First-principles data

SrCa<sub>2</sub>Al(110) surface (P4/mmm, No. 123), 8.0 Å film by vdW-DF3-opt2 (remark: doubtful: it includes the strain energy of another functional's geometry) => E<sub>surf</sub> 0.58 J/m²
β-NiB<sub>4</sub>O<sub>7</sub>, germanium on the boron site (site 2 of 2), 6.25% Ge by PBE0-1/3 (remark: doubtful) => calculated widest gap in the density of states around E<sub>F</sub> 1.782 eV
AgCuHgGeSe<sub>4</sub> (I-4, No. 82), cadmium on the mercury site, 1 in 4 by r²SCAN => lattice parameter along the a axis 5.918 angstrom, lattice parameter c 11.33 angstrom, average distance from the dopant site to its 4 nearest neighbors 2.692 angstrom, relative change in mean atomic volume -0.088 %
Pt<sub>7</sub>Ni<sub>4</sub>(100) surface (P-1, No. 2), 13.6 Å film by BEEF-vdW => work function φ 5.48 eV
Sc2VRh5B2 (P4/mbm), neutral Sc-on-Rh antisite (14-fold site), 40-atom cell by HSE06 => N(E) within ~0.4 eV of E<sub>F</sub> 0.193 states/eV per atom, spin polarization around the Fermi energy 17.21 %, cell spin magnetic moment 7.112 μ_B, maximum local spin moment 1.705 μ_B
Cs<sub>2</sub>MoOF<sub>5</sub>, slab model of the (100) surface, about 10 Å thick ({110} on the underlying cubic axes), with Br for the outermost F by HSE06 => calculated bandgap energy 2.66 eV
K<sub>3</sub>BP<sub>2</sub>(110) surface (C2/c, No. 15), 6.2 Å film by r2SCAN+D3(BJ) (remark: doubtful: it includes the strain energy of another functional's geometry) => E<sub>surf</sub> 0.35 J/m²
MnSn(10-11) surface (P6/mmm, No. 191), 7.4 Å film by PBEsol+DMFT => largest screened d-shell local moment in the paramagnetic phase 3.729 μ_B, largest equal-time local magnetic moment of any d shell 3.833 μ_B
Hf3Se (Cmcm), Nb substituting for Hf (15-fold site), 1 in 18 by PBEsol => substitutional energy 0.74 eV
Mg2Sc3Pd4, (0001) film, about 9 Å thick (on the ordered crystal's own axes), with Y for the outermost Sc by SOGGA => work function φ 2.55 eV
ordered In<sub>0.25</sub>Al<sub>0.75</sub>As<sub>0.125</sub>Sb<sub>0.875</sub> (P3m1, No. 156), germanium on the indium site (next to 3 As and 1 Sb), 1 in 6 by PBEsol (remark: doubtful) => cell spin magnetic moment 0.186 μ_B, maximum local spin moment 0.020 μ_B
Ba<sub>5</sub>Sb<sub>4</sub> (P2<sub>1</sub>/c, No. 14), radium on the barium site (site 1 of 3), 1 in 20 by HSEsol => calculated widest gap in the density of states around E<sub>F</sub> 0.676 eV, calculated energy gap between occupied and unoccupied states 0.676 eV